Calculated properties

crystal	symmetry	system	lab value	theory	remark	result
ordered Mg₀.₃₇₅Zn₀.₆₂₅O	Cm, #8	Mg_Zn× (site 2 of 4), 32-atom cell, from the pure elements	-	MACE-MPA-0+D3(BJ) (machine-learned potential)	-	E_f -2.55 eV
2H-CuAlO2	P63/mmc	(11-20) surface, 7.2 Å film	-	PBEsol	-	calculated direct band gap 1.476 eV
AlN	Fm3̄m, #225	-	AlN (P63mc): shear modulus = 130.8 GPa, Young's modulus = 345 GPa (298 K), Poisson's ratio = 0.25 (ceramic, hot-pressed)	RPBE	-	Hill shear modulus 206.4 GPa; Hill-averaged Young's modulus 482.5 GPa; C11 401.0 GPa; C12 163.5 GPa; C44 298.9 GPa; Poisson's ratio (Voigt–Reuss–Hill average) 0.169
WSSe	R3m	sheet, 4 layers	-	LDA	doubtful	valence band maximum below the vacuum level 3.59 eV
RuCo₂	-	slab cut parallel to the (100) plane, about 9 Å thick ({10-12} on the underlying hexagonal axes)	-	r2SCAN	doubtful	WF 4.40 eV
ordered In₀.₅Ga₀.₅Se	R3m, #160	two-dimensional structure, 3 layers	-	HSE06@PBE	-	calculated Eg 1.34 eV
cubic PdSe₂ (111) surface	-	3.7 Å film	-	PBE	-	γ_surf 0.43 J/m²
MoSSe	P3m1, #156	two-dimensional structure, 3 layers	-	HSE06@PBE	-	calculated direct band gap 2.014 eV
Ag₂LiCl₂Br	P3m1, #156	-	-	PBEsol	-	cell volume per atom 20.1 Å3/atom
monoclinic InSe	C2/m	sheet, 1 layer	-	PBE+D3	doubtful: it includes the strain energy of another functional's geometry	ΔEf -0.39 eV per atom
Cd2ZnSSe2	I-4m2	(100) surface, 6.3 Å film	-	r2SCAN	-	valence band maximum below the vacuum level 5.87 eV
ZrSnS₃Se	P3m1, #156	-	-	HSE06@PBE	-	calculated max. energy gap near EF 1.242 eV; calculated energy gap between occupied and unoccupied states 1.242 eV